Computed values

| Formula | System | Functional | Remark | Result |
|---|---|---|---|---|
| the gas-phase reaction CoCp2 → Co + [CH]1[CH][CH][CH]([CH]2[CH][CH][CH][CH]2)[CH]1 | - | rev-vdW-DF2//PBE0-D3(BJ) | not checked against measurements; a ground state's spin is unsure | reaction enthalpy at 298 K 504.4 kJ/mol |
| vapor-phase ligand metathesis of WOCl4 with AlH(CH3)2 giving WH(O)Cl3 and Al(CH3)2Cl | - | r²SCAN-D4//ωB97X-D3(BJ) | not checked against measurements | reaction enthalpy at 298 K -89.0 kJ/mol |
| gas-phase insertion reaction of SiCl2 with SiH2Cl2 giving SiHCl2SiHCl2 | - | PW6B95-D3(BJ)//ωB97X-D3(BJ) | - | reaction enthalpy at 298 K -131.0 kJ/mol |
| gas-phase reaction Al(CH3)2Cp → Al(CH3)2 + Cp | - | rev-vdW-DF2//PBE0-D3(BJ) | not checked against measurements | reaction enthalpy at 298 K 311.9 kJ/mol |
| gas-phase reaction BH2Br → BHBr + H | - | r²SCAN-D4//PBE0-D3(BJ) | not checked against measurements | reaction enthalpy at 298 K 414.0 kJ/mol |
| gas-phase reaction Nb(CH3O)5 → Nb(CH3O)4 + CH3O | - | optB88-vdW//PBE0-D3(BJ) | not checked against measurements | reaction enthalpy at 298 K 383.3 kJ/mol |
| gas-phase reaction Al(N(CH3)2)F2 → Al(N(CH3)2)F + F | - | ωB97M(2)//PBE0-D3(BJ) | not checked against measurements | reaction enthalpy at 298 K 648.6 kJ/mol |
| the gas-phase protolysis SiH3N(CH3)2 + CH3OH → SiH2(N(CH3)2)(OCH3) + H2 | - | CCSD(T)//ωB97X-D3(BJ) | - | reaction enthalpy at 298 K -105.1 kJ/mol |
| gas-phase protolysis Al(N(CH3)2)3 + HI → Al(N(CH3)2)2I + HN(CH3)2 | - | PW6B95-D3(BJ)//ωB97X-D3(BJ) | - | reaction enthalpy at 298 K -70.7 kJ/mol |
| gas-phase reaction Mn(MeCp)(CO)3 + H2O → Mn(OH)(CO)3 + MeCpH | - | ωB97M-V//PBE0-D3(BJ) | not checked against measurements | reaction enthalpy at 298 K 202.6 kJ/mol; Gibbs energy of reaction at 298 K and 1 bar 184 kJ/mol; Gibbs energy of reaction at 500 K and 1 bar 172 kJ/mol; Gibbs energy of reaction at 700 K and 1 bar 161 kJ/mol |
| gas-phase reaction Al(CH3CH(CH3)O)(N(CH3)2)2 → Al(N(CH3)2)2 + CH3CH(CH3)O | - | rev-vdW-DF2//PBE0-D3(BJ) | not checked against measurements | reaction enthalpy at 298 K 454.1 kJ/mol |
| the gas-phase reaction GeH3(SiMe3) → GeH2 + SiHMe3 | - | r²SCAN-D4//PBE0-D3(BJ) | not checked against measurements | reaction enthalpy at 298 K 181.1 kJ/mol |
| gas-phase reaction HCHO → CO + H2 | - | RPBE//PBE0-D3(BJ) | not checked against measurements | reaction enthalpy at 298 K 10.5 kJ/mol |
| gas-phase reaction AlH2(OMe) → AlH3 + HCHO | - | PBE0-D3(BJ) | not checked against measurements | reaction enthalpy at 298 K 229.4 kJ/mol; reaction entropy at 298 K and 1 bar 131 J/(mol K) |
| the gas-phase reaction InI3 + NH3 → InI2(NH2) + HI | - | r²SCAN-D4//PBE0-D3(BJ) | not checked against measurements | reaction enthalpy at 298 K 124.4 kJ/mol |
| gas-phase reaction Zr(N(CH3)2)3Cp → ZrH(N(CH3)2)2Cp + CH3NCH2 | - | r²SCAN+rVV10//PBE0-D3(BJ) | not checked against measurements | reaction enthalpy at 298 K 185.9 kJ/mol |
| the gas-phase reaction Sn(OtBu)4 → Sn(OH)(OtBu)3 + Me2C=CH2 | - | ωB97M(2)//PBE0-D3(BJ) | not checked against measurements | reaction enthalpy at 298 K 72.1 kJ/mol |
| gas-phase reaction Rh(iPr-amd)(chd) + H2 → RhH(chd) + HiPr-amd | chd: 1,3-cyclohexadiene, iPr-amd: N,N'-diisopropylacetamidinato | CCSD(T)//PBE0-D3(BJ) | not checked against measurements | reaction enthalpy at 298 K 167.6 kJ/mol |
| gas-phase reaction Bi(OMe)3 + H2O → Bi(OH)(OMe)2 + MeOH | - | ωB97M-V//PBE0-D3(BJ) | not checked against measurements | reaction enthalpy at 298 K 2.7 kJ/mol; Gibbs energy of reaction at 298 K and 1 bar -7 kJ/mol; Gibbs energy of reaction at 500 K and 1 bar -13 kJ/mol; Gibbs energy of reaction at 700 K and 1 bar -19 kJ/mol |
| the gas-phase reaction SiH3N(C(CH3)(NCH3))(CH3) → SiH3N(C(CH3)(N))(CH3) + CH3 | - | CCSD(T)//PBE0-D3(BJ) | not checked against measurements | reaction enthalpy at 298 K 322.0 kJ/mol |
| gas-phase reaction CH3C(CH2)NCCH2 → CH3CCH2 + CH2CN | - | rev-vdW-DF2//PBE0-D3(BJ) | not checked against measurements | reaction enthalpy at 298 K 284.7 kJ/mol |
| gas-phase reaction Sn(dmamp)2 + NH3 → Sn(NH2)(dmamp) + Hdmamp | dmamp: 1-dimethylamino-2-methyl-2-propoxo | ωB97M(2)//PBE0-D3(BJ) | not checked against measurements | reaction enthalpy at 298 K 87.1 kJ/mol |
| gas-phase reaction NH3 + Si(OH)(OSiH3)3 → H2O + Si(NH2)(OSiH3)3 | second reactant: a molecular model of a lone silanol; surface modeled: silica | CCSD(T)//ωB97X-D3(BJ) | not checked against measurements | reaction enthalpy at 298 K 45.1 kJ/mol |
| the gas-phase ligand exchange GaF3 + Al(CH3)3 → Ga(CH3)F2 + Al(CH3)2F | - | PW6B95-D3(BJ)//ωB97X-D3(BJ) | not checked against measurements | reaction enthalpy at 298 K -145.5 kJ/mol |
| gas-phase reaction LaCp3 + NH3 → LaCp2(NH2) + CpH | - | ωB97M-V//PBE0-D3(BJ) | not checked against measurements | reaction enthalpy at 298 K 134.2 kJ/mol; Gibbs energy of reaction at 298 K and 1 bar 114 kJ/mol; Gibbs energy of reaction at 500 K and 1 bar 100 kJ/mol; Gibbs energy of reaction at 700 K and 1 bar 85 kJ/mol |
| gas-phase reaction Zr(N(CH3)2)3Cp → Zr(N(CH3)2)2Cp + N(CH3)2 | - | r²SCAN+rVV10//PBE0-D3(BJ) | not checked against measurements | reaction enthalpy at 298 K 325.6 kJ/mol |
| gas-phase reaction GaH2(OiPr) → GaH2(OH) + propene | - | CCSD(T)//PBE0-D3(BJ) | not checked against measurements | reaction enthalpy at 298 K 56.5 kJ/mol |
| gas-phase reaction GaH2(nPr) → GaH3 + propene | - | CCSD(T)//PBE0-D3(BJ) | not checked against measurements | reaction enthalpy at 298 K 102.1 kJ/mol |
| the gas-phase reaction Ru(dmpd)2 + H2 → Ru(dmpd)H + Hdmpd | dmpd: 2,4-dimethylpentadienyl | ωB97M(2)//PBE0-D3(BJ) | not checked against measurements; far from the other functionals | reaction enthalpy at 298 K 264.6 kJ/mol |
| vapor-phase oxidative addition (OA) step Pt(CH3)2 + SiH2Cl2 → PtH(SiHCl2)(CH3)2 | - | PBE0-D3(BJ)//ωB97X-D3(BJ) | the same calculation in ωB97M-V missed its lab check on transition metals' reaction enthalpies; a species has a lower, rearranged form; the bond is only partly broken in the product | reaction enthalpy at 298 K -110.6 kJ/mol |
| gas-phase reaction SiH3OCH3 → SiHOCH3 + H2 | - | ωB97M-V//PBE0-D3(BJ) | not checked against measurements | reaction enthalpy at 298 K 173.5 kJ/mol |
| gas-phase reaction BMe2(NHtBu) → BMe2(NH2) + Me2C=CH2 | - | PBE0-D3(BJ) | not checked against measurements | reaction enthalpy at 298 K 61.3 kJ/mol; reaction entropy at 298 K and 1 bar 174 J/(mol K) |